Computed values

With rev-vdW-DF2, we obtain for cyclo[CH(SiCl2)CHCHCHCH](ads) → Cp(ads) + SiCl2(ads) on tetragonal MoSi2(110) with Mo/Si termination (remark: not checked against measurements) an energy of reaction with all species adsorbed separately of 0.55 eV.

With optB88-vdW//rev-vdW-DF2, we obtain for the reaction Hf(CH3O)(MeCp)2(NH2)* → Hf(CH3O)(MeCp)2* + NH2* on Hf/N-terminated HfN(100) (remark: this method puts whole depositions too far uphill) an energy of reaction with all species adsorbed separately of 0.54 eV.